Calculated properties

| Crystal | Case | Functional | Remark | Bader charge on Ga in the ground state [e] | Bader atomic charge q(Ga) in the core-hole final state, hole charge counted [e] |
|---|---|---|---|---|---|
| bare amorphous InGaZnO4 | surface Ga atom (bonded to 4 O, and to S of the adsorbate; 1.7 Å below the adsorbate-free surface's top heavy atom) beside intact adsorbed H2S, coverage 0.86 per nm² | r2SCAN on r2SCAN+rVV10 geometries | one small patch, and a learned potential made the glass; at best metastable, as a reacted form is lower | 1.82 | 2.16 |